1. alpha-aluminium oxide, Si-vacancy pair (Si_{Al}–V_{Al}), charge +1, spin 3/2, about C3 symmetry, nucleus: Al with 6 O at 1.85 to 1.96 Å, 4.0 Å from the atom with the most spin, mean of 3 alike: PBEsol on HSE06 geometries (remark: the ground state is unsure) quadrupole coupling constant CQ(²⁷Al) 3.03 MHz, spin density integrated over the atom's Voronoi cell 0.007 electrons
2. wurtzite aluminium nitride, C interstitial (Cᵢ), charge 0, spin 1, about Cs symmetry, nucleus: Al with 4 N at 1.81 to 1.87 Å, 2.81 Å from the atom with the most spin: DD-PBE0 on HSE06 geometries (remark: the ground state is unsure) quadrupole coupling constant CQ(²⁷Al) 6.46 MHz, spin density integrated over the atom's Voronoi cell 0.043 electrons